r²SCAN+rVV10 gives the reaction Si2H6(g) → Si2H5* + H* (dissociative adsorption; Si2H5 goes to the Si atom and H to the As atom) at the two atoms of one dimer (bare Si and bare As) on clean Si(001)-(2×1) surface (surface cell area 2.36 nm²) (remark: not checked against measurements; its electronic state is in doubt) an E(product) − E(separated reactants) of -1.21 eV.
rev-vdW-DF2 gives the reaction CH₃C(C)CH₃* + O* → CH₃C(C)CH₂* + OH* on the W(110) surface a TS C···H distance (bond cleavage) of 1.54 angstrom, a hydrogen-oxygen distance in the activated complex (bond being formed) of 1.14 angstrom, a TS imaginary mode frequency with a frozen slab (absolute value) of 1002 cm^-1, a net atomic Bader charges summed over the adsorbate in the transition state of -1.71 e and a zero-point energy correction to the forward activation energy of -0.12 eV.
r²SCAN ΔSCF on r²SCAN+rVV10 geometries gives a C atom (bonded to 3 H and Ga; C-Ga 1.99 Å) of intact adsorbed GaMe3 on clean monoclinic HfO₂(1̄11) slab (at a coverage of 0.76/nm²) (remark: its lab check passed, but had no case like this) a binding energy E_b of the carbon 1s level with respect to the vacuum level of the surface without adsorbates (calibrated to one measured line) of 288.57 eV.
transition-state theory on ωB97M(2)//PBE0-D3(BJ) predicts that the gas-phase reaction SeH(NCO) → Se + HNCO (remark: not checked against measurements; the products need a change of spin) has a log10 of the high-pressure-limit rate constant in s⁻¹ at 200 °C of -6.7, a log10 of the high-pressure-limit rate constant in s⁻¹ at 300 °C of -3.2 and a log10 of the high-pressure-limit rate constant in s⁻¹ at 400 °C of -0.7.
r²SCAN+rVV10//rev-vdW-DF2 predicts that Ir(111): Ir(CF₃C(O)CC(CF₃)O)(CO)₂* -> Ir(CO)₂* + CF₃C(O)CC(CF₃)O* (remark: the same calculation in rev-vdW-DF2 missed its lab check; the barrier may be far too high, as the path may not begin at the reactant's lowest pose) has a reaction barrier measured from the adsorbed reactant of 0.53 eV.
harmonic transition-state theory on RPBE//rev-vdW-DF2 predicts that the loss of one O atom from adsorbed HCO to the Ni(111) surface, leaving CH* and O* has a log10(k_f/s⁻¹) at 200 °C of 1.3, a log10(k_f/s⁻¹) at 300 °C of 3.3, a log10(k_f/s⁻¹) at 400 °C of 4.7 and a log₁₀(k_−1/s⁻¹), reverse step, per site with θ = 1 for each reacting adsorbate, T = 300 °C of 0.4.
r2SCAN predicts that the Σ13 (320) twin boundary in B20 CoSi (remark: not checked against measurements; r2SCAN probably overstates its magnetism) has an E_GB of 1.446 J m⁻² and a GB excess volume per unit area of 0.26 angstrom.
PBE0-D3(BJ)//ωB97X-D3(BJ) gives the gas-phase dissociative ionization e⁻ + AlMe2I → AlMeI⁺ + CH3 + 2 e⁻ (remark: not checked against measurements) a thermodynamic threshold (T = 0 K) of 10.11 eV.
r2SCAN gives Fe_Ga with added H near the a-Al₂O₃/a-InGaZnO₄ interface (in the amorphous InGaZnO₄, 2.3 Å away from interface 1) (remark: one site in one model; this method missed its lab check) an equilibrium O-H bond length, charge state +1 of 0.990 angstrom, a harmonic O-H stretch wavenumber, charge state +1 of 3239 cm^-1, an anharmonic O–H stretching frequency, charge state +1 of 2912 cm^-1, a harmonic O–D stretching frequency, charge state +1 of 2358 cm^-1 and an anharmonic O-D LVM wavenumber, q = +1 of 2187 cm^-1.
rev-vdW-DF2 gives the reaction SiHN(CH3)2* → N(CH3)2* + SiH* on Si-terminated hexagonal MoSi2(10-11) (remark: this method missed its lab check) a reaction barrier measured from the adsorbed reactant of 0.53 eV.
r²SCAN ΔSCF predicts that an O atom (of a hydroxyl; neighbours Zn at 2.01 Å (which has 4 O), In at 2.17 Å (5 O), In at 2.30 Å (6 O); H at 1.002 Å; 1.0 Å from the defect) at interstitial H (charge +1; as a hydroxyl; nearest metals Zn at 2.2 Å, Ga at 2.5 Å, In at 2.7 Å, In at 2.7 Å and In at 2.7 Å) in non-crystalline In–Ga–Zn oxide with [In]:[Ga]:[Zn] = 5:1:3 (remark: a learned potential made the glass; the structure isn't a minimum in HSE06; without the cell's charged background, about 0.2 eV higher per unit of positive charge) has an O 1s chemical shift in binding energy, referenced to the average of all O sites in the defect-free film of 1.45 eV.
RPBE predicts that a 2-atom Cu cluster on bare C54-TiSi2(001) (minimum-energy geometry found, adsorbate–surface reaction allowed) (remark: the same calculation in r2SCAN+rVV10 missed its lab check; it reacts with the surface, and a lower structure may well be missing; the thin slab distorts; the surface is metastable, as it has a lower form) has an energy per atom above the bulk-metal reference of 0.17 eV and an E_b = (E_slab + n E_atom − E_cluster/slab)/n of 2.87 eV.
r²SCAN-D4//ωB97X-D3(BJ) gives the gas-phase dissociation MoCp(allyl)(CO) → MoCp(allyl) + CO (remark: not checked against measurements; a ground state's spin is unsure) a bond dissociation energy at 0 K of 2.20 eV.
r²SCAN+rVV10 predicts that the reaction 1/2 O2(g) → O(surface) on O-covered TiN(100) at a coverage of 8.4 O atoms/nm², starting from the clean surface (surface unit cell of 0.71 nm²) (remark: not checked against measurements; a rebuilt layer, which a real surface needn't reach; the slab may be too thin) has a mean energy of reaction for building up this coverage from zero of -3.45 eV and an average reaction energy from 5.6 per nm² to this coverage of -3.41 eV.
r2SCAN predicts that Ba-doped m-Hf₀.₇₅Zr₀.₂₅O₂ (P21/c), 3.12 cat% Ba, with 1.56% compensating O vacancies (stress-free, Hf₂₃Zr₈BaO₆₃ SQS supercell, one configuration) (remark: not checked against measurements) has an average high-frequency dielectric constant ε_∞ of 4.61.
PBEsol predicts that Si_Al in AlAs (defect charge of +1) has a direction-independent on-site spring constant k of silicon of 11.8 eV/Å².
dielectric-dependent range-separated hybrid r²SCAN gives a vacancy of Se in free-standing monolayer SnSe (puckered) (remark: such values missed their lab check) a trap level E_t − E_v (+1/0) of 0.74 eV, a trap depth E_c − E_t (+1/0) of 1.45 eV and a CTL (+1/0) w.r.t. vacuum of -4.34 eV.
HSE06 on r²SCAN geometries predicts that a Ga atom (bonded to 4 O; 3.12 Å from the defect) at an O vacancy holding one H (charge +1; as H on metal; the missing O was bonded to 2 In and 1 Zn; nearest metals Zn at 2.1 Å, In at 2.1 Å, In at 2.1 Å, Ga at 3.0 Å and Zn at 3.5 Å) in melt-quenched amorphous InGaZnO₄ (quench rate 3 K/ps) (remark: such values missed their lab check; a learned potential made the glass) has a ⁷¹Ga quadrupolar coupling constant C_Q of -21.8 MHz.
RPBE predicts that the Cu(111)/Ta(110)/Cu(111) heterostructure (fcc/bcc/fcc, 4 atomic planes of Ta) (bottom-to-top order, 14:10:14 commensurate interface supercell (surface cells per layer), max. strain 2.1%, layer-to-layer twist of close-packed rows 9°, then 9°, top electrode twinned with respect to the bottom one) (remark: the same calculation in r2SCAN missed its lab check; an idealized interface) has a W_ad (Ta/upper Cu) of 2.76 J m⁻².
HSE06 on r²SCAN geometries predicts that a Zn atom (bonded to 4 O; 2.70 Å from the defect) at interstitial H (charge -1; as a hydroxyl; nearest metals In at 2.4 Å, In at 2.5 Å, Ga at 2.6 Å, Zn at 2.7 Å and Zn at 2.8 Å) in amorphous In-Ga-Zn oxide (In:Ga:Zn = 3:1:2) (remark: such values missed their lab check; a learned potential made the glass; metals trap two of the electrons, and in HSE06 such forms are almost never as stable as charge +1; the sign means little, as η is near 1) has a QCC C_Q for Zn-67 of -19.9 MHz.
RPBE predicts that L12 ScGa₃ in Pm3̄m (remark: not checked against measurements) has a ρ₀ × λ, isotropic constant electron mean free path of 9.16 ×10⁻¹⁶ Ω m².
r2SCAN predicts that substitutional Ir on the Ti site in amorphous TiB₂ (mean of the per-site values) (remark: not checked against measurements; a learned potential made the glass; some hops differ from the host atom's; sites were chosen for an easy hop of the host's atom) has an E_b(solute–V_Ti), neighbouring pair, positive for attraction of 0.04 eV and an activation energy of the vacancy hop relative to that of Ti itself (difference in barriers minus vacancy binding) of -0.40 eV.
HSE06 (relaxed in HSE06) predicts that oxygen vacancy in amorphous indium–gallium–zinc oxide (In:Ga:Zn atomic ratio 2:1:1) (N = 171 atoms, sample 1) (remark: a learned potential made the glass; not checked against measurements; corrected for the glass's own relaxation) has a macroscopic migration barrier, highest saddle on the easiest long-range path minus deepest-site energy, q = +2 of 1.50 eV.
CCSD(T)//ωB97X-D3(BJ) predicts that the gas-phase dissociative electron attachment e⁻ + AlH2Ph → AlH2 + Ph⁻ (remark: not checked against measurements) has a thermodynamic threshold (T = 0 K) of 2.90 eV.
rev-vdW-DF2 gives the reaction NHNH* → NHN* + H* on Mo/N-terminated β-Mo2N(001) a TS N···H distance (bond cleavage) of 1.53 angstrom, a TS imaginary mode frequency with a frozen slab (absolute value) of 1135 cm^-1, a net atomic Bader charges summed over the adsorbate in the transition state of -1.11 e and a zero-point energy correction to the forward activation energy of -0.18 eV.
r2SCAN predicts that the (112̄5)[11̄00] symmetric tilt grain boundary of hcp Ru has a minimum Ru–Ru separation of 2.29 angstrom.
PBEsol + non-self-consistent spin-orbit coupling on rescaled r²SCAN geometries gives an isolated [110] nanowire with a diameter of 0.73 nm, made of Au in Fm3̄m (7 atoms per period) an electronic density of states at the Fermi energy, N(E_F) of 0.372 states/(eV atom).
HSE06 + Boltzmann transport with a constant mean free path gives Nb₅Se₄ in I4/m (r²SCAN geometry) (remark: not checked against measurements) an orbital contribution to the transverse MR ratio (3-axis avg., B·λ = 100 T·nm) of 2.6 %, an orbital contribution to the transverse MR ratio (3-axis avg., B·λ = 1000 T·nm) of 61 %, a three-axis-averaged longitudinal orbital magnetoresistance at Bλ = 100 T·nm of 1.4 % and a three-axis-averaged longitudinal orbital magnetoresistance at Bλ = 1000 T·nm of 23 %.
r²SCAN molecular dynamics predicts that the recoil ejection of F from the surface of HF-modified H:Si(100)-(2×1) (0.8 added HF/nm², originally one H per dimer atom) (one trajectory with 7.33 eV imparted along the outward normal to the topmost atom, F, held to the surface by 1 F-Si bond, 1.18 nm² surface cell at 0 K) has an increase in potential energy at t = 75.3 fs of 5.86 eV.
rev-vdW-DF2 gives subsurface O_i in Al₃Ti(110) (Al termination) (oxygen overlayer of 5.7 atoms/nm² (4 per cell), most loosely bound atom at its most stable interstitial site within a depth of 2.15 Å, others left adsorbed) (remark: this method missed its lab check on pure metals; reference state: metastable, as a structure with another adatom moved lies lower) an energy referenced to oxygen adsorbed on the surface of 0.37 eV.
BEEF-vdW on rescaled rev-vdW-DF2 geometries gives outward diffusion of O at the Al-terminated θ-CuAl2(001) surface (1.4 O atoms/nm², from its most stable site 2.15 to 5 Å deep to that up to 2.15 Å deep) (remark: not checked against measurements) an overall energy barrier without zero-point correction of 1.14 eV.
PBE0-D3(BJ)//ωB97X-D3(BJ) predicts that gaseous AlMe3(thf) (name: trimethyl(tetrahydrofuran)aluminium) (remark: not checked against measurements) has a vertical ionization energy of 8.46 eV and a first adiabatic ionization energy of 7.52 eV.